Simulation summary

r2SCAN run on amorphous InGaZnO4 of low density (5.53 g/cm³), O atom (bonded to 2 Ga and 1 Zn; 2.48 Å from the defect) at an O vacancy holding one H (charge +1; as H on metal; the missing O was bonded to 3 Ga and 1 Zn; nearest metals Ga at 2.1 Å, Zn at 2.2 Å, Ga at 2.4 Å, Ga at 2.5 Å and Ga at 3.1 Å) (remark: not checked against measurements; a learned potential made the glass; the structure isn't a minimum in HSE06; without the cell's charged background, about 0.2 eV higher per unit of positive charge; with the core hole its sign may differ) finished: ΔEB(O 1s, initial state) with respect to the pristine-film O average = 0.32 eV, initial-state chemical shift of the O 1s XPS binding energy from the same atom's defect-free value = 0.50 eV
r2SCAN run on amorphous Ga-Zn oxide (Ga:Zn = 2:1), O atom (bonded to 3 Ga; 2.88 Å from the defect) at an O vacancy holding two H (charge 0; as two H on metals; the missing O was bonded to 3 Ga; nearest metals Ga at 1.9 Å, Ga at 2.0 Å, Ga at 2.4 Å, Ga at 3.3 Å and Ga at 3.4 Å) (remark: not checked against measurements; a learned potential made the glass; with the core hole its sign may differ) finished: ΔEB(O 1s, initial state) with respect to the pristine-film O average = 0.30 eV, initial-state chemical shift of the O 1s XPS binding energy from the same atom's defect-free value = 0.02 eV
r2SCAN run on amorphous Ga-Zn-O with Ga:Zn = 5:1, O atom (of a hydroxyl; neighbours Ga at 1.90 Å (which has 4 O), Ga at 1.93 Å (5 O); H at 0.996 Å; 1.0 Å from the defect) at an O vacancy holding two H (charge +2; as one H on metal and a hydroxyl; the missing O was bonded to 2 Ga and 2 Zn; nearest metals Ga at 1.8 Å, Zn at 2.2 Å, Ga at 2.3 Å, Zn at 2.5 Å and Ga at 3.2 Å) (remark: not checked against measurements; a learned potential made the glass; without the cell's charged background, about 0.2 eV higher per unit of positive charge; with the core hole its sign may differ) finished: ΔEB(O 1s, initial state) with respect to the pristine-film O average = 0.41 eV, initial-state chemical shift of the O 1s XPS binding energy from the same atom's defect-free value = 1.31 eV
r2SCAN run on amorphous multicomponent oxide with In, Ga and Zn cations in a mole ratio of 3:1:1, O atom (bonded to 2 In and 2 Zn; 3.15 Å from the defect) at interstitial H (charge -1; as H on metal; nearest metals Zn at 1.6 Å, Zn at 1.7 Å, In at 2.6 Å, In at 2.7 Å and In at 3.5 Å) (remark: not checked against measurements; a learned potential made the glass; usually not the lowest form at this charge; includes a lasting rearrangement of the glass; without the cell's charged background, about 0.2 eV higher per unit of positive charge; with the core hole its sign may differ) finished: ΔEB(O 1s, initial state) with respect to the pristine-film O average = 0.26 eV, initial-state chemical shift of the O 1s XPS binding energy from the same atom's defect-free value = 0.20 eV